Computed values

| Compound | Space group | Method | Remark | Mixing energy relative to ZrS2 and HfS2 in the C2/m structure [meV/atom] |
|---|---|---|---|---|
| HfZr2S6 | C2/m, #12 | HSE06 | doubtful: it includes the strain energy of another functional's geometry | 1.446 |